Calculated properties

With HSE06, we obtain for a sheet of BiSb3Se2Te4 (Cm) (2 layers) (remark: doubtful) an ionisation energy of 5.08 eV.
Calculations on a neutral N-on-Ga antisite in InGaN2 (P3m1) (36-atom cell, from the pure elements) with SevenNet-l3i5 (machine-learned potential) yield a formation energy of 5.68 eV.
With PBE, we obtain for the (0001) face of β-Sn3N4 (3.4-Å-thick slab) (remark: doubtful: it includes the strain energy of another functional's geometry) a specific surface energy of 0.87 J m-2.
With PBE+D3(BJ), we obtain for a neutral indium antisite on the aluminum site in InAlO3 (No. 194) (30 atoms per supercell, pure elements as reference) (remark: doubtful: it includes the strain energy of another functional's geometry) a formation energy of 4.18 eV.
Calculations on ordered BeSe0.75S0.25 (No. 215) with PBE yield a crystal density of 3.813 g/cm³, a mean nearest-neighbor separation of 2.178 Å, a cell parameter a of 5.102 Å, an average distance d_avg from Se to the 4 nearest atoms of 2.231 Å and an average distance d_avg from S to the 4 nearest atoms of 2.147 Å.
With PBE0, we obtain for a cadmium-on-indium substitution in InGaAlP3 (No. 156) (on 1 of 4 sublattice sites) a theoretical E_gap (HOMO-LUMO) of 0.000 eV.
With PET-MAD-S 1.6 (machine-learned potential), we obtain for the (110) surface of TiTaGe2Si2 (F222) (4.2 Å film) a specific surface energy of 1.33 J m-2.
Calculations on the (100) surface of WGeSi (I4mm) (8.1 Å film) with LDA yield an electron work function of 5.09 eV.